| formula | system | functional | remark | result |
|---|---|---|---|---|
| aqueous-phase reaction of NH$_{2}$O⁻ with the hydrogen-terminated Si10 cage that cleaves the SiHF-Si bond at an edge site representing the (100) surface | plus 3 explicit H2O, etchant conc. 1 M, proceeding associatively | ωB97M-V/SMD//B3LYP-D4 | this method missed its lab check | Gibbs free energy change at 25 °C from the separated reactants to transition state 4 (H-transfer step) -12.9 kJ mol⁻¹; Gibbs free energy change from the separated reactants to the product complex at 25 °C -127.1 kJ mol⁻¹ |
| the aqueous cleavage of the Si-O bond of SiF3-OSi(OH)3 (a cluster model of SiO2) by water (helped by acetic acid) | 3 further explicit waters, etchant at 1 mol/L, associative path | PBE0-D3(BJ)/SMD//B3LYP-D4 | this method missed its lab check | TS4 Gibbs energy ΔG referenced to the separate reactants at 25 °C (Si–O bond rupture) 37.3 kJ mol⁻¹; Gibbs free energy change from the separated reactants to the product complex at 25 °C 22.0 kJ mol⁻¹ |
| the aqueous cleavage of the Si-N bond of Si(NHSiH3)(NH2)2-NHSiH3 (a cluster model of silicon nitride) by H2F3⁻ | 3 further explicit waters, etchant at 1 mol/L, associative path | ωB97M-V/SMD//B3LYP-D4 | this method missed its lab check; in ωB97M-V/SMD it lies below a neighboring minimum, so is no barrier from that side | Gibbs free energy change at 25 °C from the separated reactants to transition state 4 (H-transfer step) -39.2 kJ mol⁻¹ |
| Si–O bond-breaking reaction of HF with the aluminum silicate cluster SiF$_{3}$-OAl(OH)$_{2}$(H$_{2}$O) in water | plus 3 explicit H2O, etchant conc. 1 M, proceeding associatively | ωB97M-V/C-PCM//B3LYP-D4 | this method missed its lab check; in ωB97M-V/SMD it lies below a neighboring minimum, so is no barrier from that side; includes the metal's uptake of water; the metal may hold too few waters; forms with a further bridge, which can be much lower, were left out | Gibbs free energy change at 25 °C from the separated reactants to transition state 4 (H-transfer step) -25.4 kJ mol⁻¹ |